Calculated properties

Task: estimate the HSE06 result for the F_O–Sc_Hf pair in monoclinic HfO2 (charge -1, spin 1/2, on the O site with 3 Hf at a mean 2.08 Å, about C1 symmetry, nucleus: Sc with 6 O at 2.05 to 2.31 Å and 1 F at 2.19 Å, part of the defect, 4.21 Å from the atom with the most spin) (remark: transition-metal guests' couplings missed their lab check).
Answer: principal ⁴⁵Sc hyperfine value (smallest in size) -0.03 MHz, principal ⁴⁵Sc hyperfine value (middle in size) -0.13 MHz, principal ⁴⁵Sc hyperfine value (largest in size) -0.33 MHz and core-polarization part of the isotropic ⁴⁵Sc hyperfine coupling -0.12 MHz